First-principles data

rev-vdW-DF2 run on ZrTi2N3 (space group Immm), (010) surface, 8.8 Å film finished: D(EF) = 0.470 states/eV per atom
GGA-PBEsol run on CdZnO2 (space group P3m1), Cu substituting for Zn, under -0.75% of biaxial strain in the (0001) plane (on the ordered crystal's own axes), 1 in 9 finished: substitution energy = 2.6 eV
GGA-PBE run on cubic Re2 Ta1 Ti1 (space group Fm-3m), (110) facet, film 4.5 angstroms in thickness finished: avg. NN distance rNN = 2.615 Å, film thickness (nucleus to nucleus) = 2.188 Å, minimum interatomic distance = 2.614 Å
r²SCAN run on tetragonal niobium mononitride (space group I4_1md), (110) facet, film 4.1 angstroms in thickness finished: electron work function = 2.8 eV; vs lab value: NbN (phase not stated): work function = 3.92 eV
MACE-MPA-0 (machine-learned potential) run on silicon monophosphide, C-on-P substitution (C_P) (site 2 of 3) in a sheet, 1 of 18 replaced finished: substitution energy = 1.3 eV
r²SCAN run on gamma′-TiCo3, (111) facet, film 10.2 angstroms in thickness (remark: doubtful) finished: DOS within ~0.2 eV of EF = 0.726 states/eV per atom, spin polarization around the Fermi energy = -75.06 %, max. atomic spin moment ms = 1.570 μ_B
GGA-PBE run on NbWGe2Si2 (space group Amm2), (010) surface, 7.0 Å film finished: theoretical band gap Eg = 0.0 eV
RPBE run on trigonal Mg1 S1 Se1 Zn1 (space group P3m1), (11-20) facet, film 8.1 angstroms in thickness (remark: doubtful: it includes the strain energy of another functional's geometry) finished: surface energy = 0.3 J/m^2
GGA-PBEsol run on orthorhombic Al1 C1 Hf3 (space group Cmcm) finished: volume per atom = 17 Å^3/atom
LDA run on ScAlO3 (space group R3c), (11-20) surface, 5.1 Å film finished: ionization potential = 6.7 eV
GGA-PBEsol run on SnGeSi (space group Cm), (010) surface, 4.2 Å film, hydrogen-capped finished: ionization potential = 5.0 eV
GGA-PBE run on orthorhombic tantalum(V) oxide (space group Cmmm), (010) facet, film 19.7 angstroms in thickness finished: ionization potential = 5.6 eV